NiCoTa in Imma; DFT (LDA) (remark: doubtful: it includes the strain energy of another functional's geometry); energy relative to the composition-weighted average of TaCo2 and TaNi2 in their Fd-3m forms: -27.21 meV atom⁻¹
NiCo3Ta2 in R-3m; SevenNet-l3i5 (machine-learned potential) (remark: doubtful: the cell and its end members may not have kept one structure); energy relative to the composition-weighted average of TaCo2 and TaNi2 in their Fd-3m forms: -13.11 meV atom⁻¹